{"compound": "Rb2MnTe2", "space_group": "Ibam", "system": "+4.5% shear strain between [001] and [100]", "method": "DFT-PBEsol", "average nearest-neighbor distance [Å]": 3.074, "shortest bond length from Mn to its first coordination sphere [Å]": 2.711, "first-shell Mn bond distance (max.) [Å]": 2.729}
{"compound": "Na3SbAs2Br2", "space_group": "Fmm2", "system": "on the lattice of Na3SbAs2I2", "method": "DFT-PBEsol", "average nearest-neighbor distance [Å]": 2.816, "avg. NN distance at the Br site (6 neighbors) [Å]": 3.195}
{"compound": "RuNbO4", "space_group": "Cmmm", "system": "+2.4% uniaxial strain along [010], other dimensions held", "method": "DFT-PBEsol", "average nearest-neighbor distance [Å]": 2.005, "shortest bond length from Ru to its first coordination sphere [Å]": 1.989, "first-shell Ru bond distance (max.) [Å]": 2.060}
{"compound": "SnGeSi2O8", "space_group": "Cmm2", "system": "+1.6% biaxial strain in the (100) plane, other dimensions held", "method": "DFT-PBEsol", "average nearest-neighbor distance [Å]": 1.834, "shortest bond length from Sn to its first coordination sphere [Å]": 2.033, "first-shell Sn bond distance (max.) [Å]": 2.060}
{"compound": "B19 TiPd", "system": "+4.5% uniaxial strain along [010], other dimensions held", "method": "DFT-PBE", "average nearest-neighbor distance [Å]": 2.764, "shortest bond length from Pd to its first coordination sphere [Å]": 2.764, "first-shell Pd bond distance (max.) [Å]": 2.958}
{"compound": "InGaAlAs3", "space_group": "P3m1", "system": "on the lattice of InGaAlP3", "method": "DFT-PBE", "average nearest-neighbor distance [Å]": 2.415, "avg. NN distance at the As site (4 neighbors) [Å]": 2.452}
{"compound": "SrCaHfTiO6", "space_group": "F-43m", "system": "on the lattice of SrCaHfZrO6", "method": "DFT-r2SCAN", "average nearest-neighbor distance [Å]": 2.198, "avg. NN distance at the Ti site (6 neighbors) [Å]": 2.010}
{"compound": "TlFeO3", "space_group": "R-3c", "system": "-3% biaxial strain in the (10-10) plane, other dimensions held", "method": "DFT-PBE", "average nearest-neighbor distance [Å]": 1.987, "shortest bond length from O to its first coordination sphere [Å]": 1.922, "first-shell O bond distance (max.) [Å]": 1.953}